First-principles data

BaPt4Al4, (101) film, about 8 Å thick (on the ordered crystal's own axes), with Ga for the outermost Al by HSE06 => electronic DOS in a window of about ±0.2 eV centered on the Fermi energy 0.335 states/eV per atom
(100)-oriented tetragonal WMo2O6 surface (P42/mnm), 4.9 Å slab by HSE06 => electronic DOS in a window of about ±0.2 eV centered on the Fermi energy 0.399 states/eV per atom